DFT results

rev-vdW-DF2 run on reaction Ru(cymene)* + O* → Ru(cyclo[C(C(CH3)2)CHCHC(CH3)CHCH])* + OH* on Ru(0001), cymene: p-cymene (remark: this method puts whole depositions too far uphill) finished: ΔEr (each adsorbed species calculated separately) = 0.26 eV
DFT (r2SCAN) run on interstitial H near the interfaces of SiO₂ on 4H-SiC(0001) and (000-1), 7.0 Å into the 4H-SiC from interface 2, the C face, (000-1), of 4H-SiC against SiO2, bonded to 1 C + 1 Si at charge +1, bonded to 4 Si at charge -1 (remark: one site in one model; the same calculation in HSE06 missed its lab check) finished: effective U for charge state 0 = -1.28 eV
RPBE run on Ru(0001)/HfN(001)/Ru(0001) heterostructure (hcp/B1/hcp, 4 atomic planes of HfN), bottom-up layer order, 5:3:5 surface meshes in the common cell, largest strain 2.3%, in-plane misorientation of close-packed rows 14° between layers 1 and 2 and 14° between layers 2 and 3 (remark: the same calculation in r2SCAN missed its lab check; an idealized interface) finished: work of adhesion between the HfN and the upper Ru = 1.98 J/m²
ωB97M-V//r2SCAN+rVV10 run on a-HfO₂ slab with 6.7 surface OH per nm², reaction O-H* + Hf(MeCp)2Me(OMe) → O-Hf(MeCp)2(OMe)* + CH4 (Hf(MeCp)2Me(OMe) = methoxo(methyl)bis(methylcyclopentadienyl)hafnium) at a full inhibitor layer of butanethiol (bound by BuSH + OH* → C4H9S* + H2O; 3.3 per nm²), less one molecule per cell,, slab cell with a surface area of 1.19 nm² (remark: not checked against measurements; one patch of a glass that a learned potential made) finished: ΔETS (vs. separated reactants) = -0.48 eV, surface reaction barrier starting from the adsorbed state = 0.60 eV, transition-state energy difference between the inhibited and uninhibited surfaces (inhibited − uninhibited, each at its best site) = 0.01 eV, reaction energy from the separated reactants to the adsorbed products = -2.65 eV, ΔE, separated reactants → separated products = -2.56 eV
DFT (r2SCAN) run on H impurity at the coincidence-matched Ru(0001)/Ta(110) (bcc) heterointerface, one impurity atom per 0.76 nm², near-coincidence match of 6:5 surface cells, in-plane rotation 19.5°, misfit accommodated by straining the tantalum 0.2% and -1.8% (remark: not checked against measurements; an idealized interface, with no sites tried inside the Ta; the conductor would break within itself first) finished: E_seg,FS (interstitial site in bulk Ru, solute on the Ru fracture surface, negative if favourable) = -0.95 eV
HSE06 (relaxed in HSE06) run on an O vacancy in amorphous In-Ga-Zn oxide (In:Ga:Zn = 2:1:1), 171-atom sample no. 4 (remark: a learned potential made the glass; not checked against measurements; the highest saddle's energy is only estimated; corrected for the glass's own relaxation) finished: activation energy for long-range migration out of the deepest trap site, charge +2 = 1.04 eV
RPBE-D3//r2SCAN+rVV10 run on atomic Cl adsorbed on Ge(111), with one H on each top Ge atom, coverage 0.80 per nm², reacted: HCl (with H from the surface, unbound) (remark: not checked against measurements; other products may be lower) finished: reactive adsorption energy relative to the gas-phase molecule (negative = exothermic) = -1.69 eV
ωB97X-D3(BJ) run on the gas-phase reaction H2O + Si(OCH3)(OSiH3)3 → Si(OH)(OSiH3)3 + CH3OH, second reactant: a molecular model of a methoxy group; surface modeled: silica finished: entropy change of the reaction at 298 K and 1 bar = 16.0 J/(mol K), ΔZPVE from reactants to products = 3.8 kJ/mol
ωB97M-V//r2SCAN+rVV10 run on a-Al₂O₃ slab with 7.2 surface OH per nm², reaction SiMe2(tBu)(NMe2) → SiMe2(tBu)* + NMe2* (SiMe2(tBu)(NMe2) = (tert-butyl)(dimethylamino)dimethylsilane), slab cell with a surface area of 1.11 nm² (remark: r2SCAN+rVV10 missed its lab check on barriers; a lower path may exist; one patch of a glass that a learned potential made; other bonds change too; the slab has a lower form) finished: surface reaction barrier starting from the adsorbed state = 2.01 eV, ΔETS (vs. separated reactants) = 0.91 eV
PBE0-D3(BJ)/SMD//B3LYP-D4 run on the aqueous cleavage of the Si-H bond of SiH(SiH3)2-H (a cluster model of silicon) by HF2⁻, 3 further explicit waters, etchant at 1 mol/L, associative path (remark: this method missed its lab check; the change with temperature is unreliable) finished: log10 of the Eyring rate constant per bond (s⁻¹) at 80 °C and 1 M etchant = 0.1
PBE0-D3(BJ)/SMD//B3LYP-D4 with no outer waters run on aqueous conversion of [Sc(H2PO4)(H2O)5]²⁺ (octahedral, singlet, ligand bound by 1 phosphoryl O, protonated at phosphoryl O ×2) to [Sc(H2PO4)(H2O)7]²⁺ (dodecahedral, singlet, ligand bound by 1 phosphoryl O, protonated at phosphoryl O ×2), balanced by liquid water; ligand, in any protonation state: phosphate (remark: not checked against measurements) finished: ΔG° at 25 °C = 31.7 kJ/mol
RPBE run on Zn diffusion within the Σ5 symmetric tilt grain boundary with (210) boundary plane and [001] tilt axis in fcc Cu (remark: the same calculation in r2SCAN missed its lab check) finished: Em(Zn_Cu–V_Cu) along [12̄0] = 0.47 eV, Zn interstitial(cy) migration barrier along [001] = 0.57 eV
r2SCAN on HSE06 geometries run on diamond cubic Si [Fd-3m], interstitial Ta, charge 0, spin 1/2, about C3v symmetry, nucleus: Si with 4 Si at 2.32 to 2.40 Å and 1 Ta at 2.52 Å, 2.52 Å from the atom with the most spin (remark: sensitive to the k-mesh) finished: net unpaired spin inside the atomic Voronoi polyhedron = 0.011 electrons
PBE0-D3(BJ)//ωB97X-D3(BJ) run on the gas-phase insertion Ta(CH3)3Cl2 + SiH2 → Ta(SiH2Cl)(CH3)3Cl (remark: the same calculation in ωB97M-V missed its lab check on transition metals' reaction enthalpies; the bond is only partly broken in the product) finished: enthalpy of reaction at 298 K = -166.5 kJ/mol
transition-state theory on rev-vdW-DF2//r2SCAN+rVV10 run on clean tungsten (110) surface, Mo(CO)6 adsorbed on a full inhibitor layer of octylphosphonic acid (bound by OctPO3H2 → PC8H18O3* + ½ H2; 5.4 per nm²), less one molecule per cell,, surface cell area 1.48 nm², p = 10 Pa (remark: not checked against measurements; the reference layer relaxed to a lower form; with estimated vibrations) finished: log10 of the fractional coverage of physisorbed or chemisorbed intact molecules in equilibrium with the gas at 250 °C, not counting reactions = -9.3
LAK on r2SCAN geometries run on InGaZnO₄ in the amorphous state, O atom (bonded to 1 In and 3 Zn; 3.00 Å from the defect) at interstitial H (charge -1; as a hydroxyl; nearest metals Ga at 2.7 Å, In at 2.8 Å, In at 2.8 Å, Zn at 2.9 Å and In at 2.9 Å) (remark: such values missed their lab check; a learned potential made the glass; it may ionize in a larger cell; metals trap two of the electrons, and in HSE06 such forms are almost never as stable as charge +1) finished: oxygen-17 quadrupolar coupling C_Q = 1.23 MHz
HSE06 on r2SCAN+rVV10 geometries run on Ca-doped tetragonal (P42/nmc) HfO₂ with Ca on 3.12% of cation sites and compensating vacancies on 1.56% of O sites, lattice-matched to the polar phase's (001) plane under -1% biaxial strain, own minimum-energy orientation, cation disorder from a single Hf₃₁CaO₆₃ SQS (remark: not checked against measurements) finished: calculated band-gap energy (counting any defect levels) = 5.8 eV
scalar-relativistic r2SCAN run on an isolated pair of neutral V and Sb atoms, lowest electronic state found finished: E(HOMO) at a distance of 0.25 Å = -2.83 eV, E(HOMO) at a distance of 0.3 Å = -5.36 eV, E(HOMO) at a distance of 0.35 Å = -5.46 eV, E(HOMO) at a distance of 0.4 Å = -5.41 eV, E(HOMO) at a distance of 0.45 Å = -5.29 eV, E(HOMO) at a distance of 0.5 Å = -5.57 eV
ωB97M-V/SMD//B3LYP-D4 run on H₃O⁺-assisted cleavage of the W–O bond by HF in water for the WO₂(OH)-OWO₂OH cluster model of WO₃, 3 additional explicit water molecules, 1 M preassociated etchant, incoming ligand binds to the metal first (remark: this method missed its lab check; includes the metal's uptake of water; the metal may hold too few waters; forms with a further bridge, which can be much lower, were left out) finished: electronic energy of the product complex relative to the isolated reactants = -124.9 kJ/mol
HSE06-D3(BJ)//r2SCAN+rVV10 with a ωB97M-V cluster correction run on otherwise hydrogen-terminated Si(001) 2x1 surface, reaction Ge2H6(g) → GeH3* + GeH3* (dissociative adsorption; GeH3 goes to the Si atom and GeH3 to the As atom) at the two atoms of one dimer (bare Si and bare As), lateral cell area of 2.36 nm² (remark: r2SCAN+rVV10 missed its lab check on barriers) finished: barrier height referenced to the adsorbed state = 0.78 eV, relative energy of the transition state (zero = separated reactants) = 0.21 eV, energetic span of the reaction path (largest rise from any state to a later one) = 0.78 eV
PBEsol + Boltzmann transport with a constant mean free path run on Ca3Al2Si2 [Immm], r2SCAN structure, axes a < b < c (remark: the same calculation in r2SCAN missed its lab check; so anisotropic that a polycrystal's value can lie far from the mean) finished: apparent carrier density 1/(e·abs(⟨RH⟩)) at 295 K = 4.34 ×10²² cm⁻³, Hall mobility μH at 295 K per nanometer of mean free path = 0.389 cm2/V·s
ωB97M-V//ωB97X-D3(BJ) run on gaseous Zn(MeCp), name: (methylcyclopentadienyl)zinc (remark: not checked against measurements) finished: vertical ionisation energy (VIE) = 7.69 eV, IE_ad = 7.34 eV, EA_vert = 1.20 eV, electron affinity (adiabatic, anion rearranged) = 1.80 eV, VDE of the rearranged anion = 2.75 eV
PBE0-D3(BJ)/SMD//B3LYP-D4 run on aqueous cleavage of the Si-O bond of Si(OH)2-O in the ring Si(OH)2O(Si(OH)2O) (a cluster model of strained SiO2) by OH⁻, 3 additional explicit water molecules, 1 M etchant, associative mechanism (remark: this method missed its lab check) finished: activation free energy at 25 °C (largest rise from the reactants or any earlier minimum) = 40.8 kJ/mol, log10 of the Eyring rate constant per bond (s⁻¹) at 25 °C and 1 M etchant = 5.7
transition-state theory on r2SCAN-D4//PBE0-D3(BJ) run on gas-phase reaction GaMe2(OiPr) + NH3 → GaMe(NH2)(OiPr) + CH4 (remark: not checked against measurements; the barrier from the reactants' complex may be much higher) finished: log10 of the reaction frequency per molecule (s⁻¹) in 100 Pa of co-reactant at 200 °C = -6.1, log10 of the reaction frequency per molecule (s⁻¹) in 100 Pa of co-reactant at 300 °C = -4.6, log10 of the reaction frequency per molecule (s⁻¹) in 100 Pa of co-reactant at 400 °C = -3.6
optB88-vdW//rev-vdW-DF2 run on CH₃CHCH₂* → CH₃CHCH* + H* on Co/Si-terminated CoSi(100) (remark: not checked against measurements) finished: ΔEr (each adsorbed species calculated separately) = 0.11 eV
rev-vdW-DF2 run on solid Ga2(OtBu)2(Me)2Cl2, molecular solid, space group: P21/c, formula units per primitive cell: 2 finished: mass per unit volume = 1.519 g/cm³, unit-cell length along the unique axis = 15.110 Å
B2GP-PLYP-D3(BJ)//ωB97X-D3(BJ) run on the gas-phase ion-pair formation e⁻ + CuCl(PMe3) → CuCl⁻ + PMe3⁺ + e⁻ (remark: not checked against measurements) finished: thermochemical reaction threshold ΔE(0 K) = 8.81 eV
r2SCAN+rVV10 run on wurtzite AlN(0001) capacitor with short-circuited Ir(111) electrodes, 8 cation planes thick, fcc Ir strained to fit the film, abrupt single-domain model, at the interface that the polarization points away from (remark: not checked against measurements) finished: interface distance d from the film's terminal cations to the electrode's first atomic layer = 2.64 Å, buckling Δz of the first electrode plane = 0.15 Å, QTAIM charge per unit area on the closer half of the electrode = 1.87 e/nm², average Bader charge of the film's outermost N atoms = -1.99 e, maximum vertical offset Δz of the film's N from its outermost cations (positive toward the electrode) = 0.54 Å
hybrid DFT (HSE06) run on H_i point defect near the interface of a-Al₂O₃ on a-SiO₂, 0.3 Å deep in the amorphous SiO₂ measured from interface #2, number of bonds: 1 to O for charge +1 e, 1 to Al for charge -1 e (remark: one site in one model; a metastable level; a lower state of another sort isn't counted; the H stays a proton, with its electrons on the stack's own atoms; its depth differs with its charge; this method missed its lab check; includes rebonding) finished: optical (vertical) transition level ε_opt(0→-1) with respect to the valence band maximum of amorphous Al₂O₃ = 5.86 eV, E_relax after vertical transition (0 → -1) = 3.38 eV, optical (vertical) transition level ε_opt(-1→0) with respect to the valence band maximum of amorphous Al₂O₃ = 0.16 eV, E_relax after vertical transition (-1 → 0) = 2.33 eV, ΔQ between the relaxed geometries of charge states 0 and -1 = 10.5 amu^½ Å
PBEsol ΔSCF on r2SCAN geometries run on alpha-quartz SiO2 [P3221], As on Si's site next to Zr on Si's site, charge +1, atom: As with 4 O at 1.66 to 1.69 Å, part of the defect (remark: such values missed their lab check) finished: As 3d core-level binding energy shift relative to substitutional As on the Si site in charge state +1 = -0.35 eV
harmonic transition-state theory on r2SCAN+rVV10//rev-vdW-DF2 run on SiH₃F* dissociation to SiH₂F* and H* on C54-phase TiSi₂(131) with mixed Si/Ti termination (indexed with a < b < c) (remark: the same calculation in rev-vdW-DF2 missed its lab check on barriers) finished: log10 kf(200 °C) in s⁻¹ = 12.5, log10 kf(300 °C) in s⁻¹ = 12.6, log10 kf(400 °C) in s⁻¹ = 12.7, log10(k_rev/s⁻¹) at 300 °C, per site at unit coverages = 7.3, common logarithm of the reaction probability per molecule striking the surface from the gas at 300 °C = 0.0
DFT (PBEsol) run on yttrium-doped wurtzite Al₀.₇₅Sc₀.₂₅N (8.33% of cation sites), (0001) film with εxx = εyy = +2% in the film plane, one Al₃₂Sc₁₂Y₄N₄₈ SQS supercell, all dipoles reversed together via the layered hexagonal structure finished: spontaneous polarisation along c, taken as half the switched charge = 92.2 μC/cm²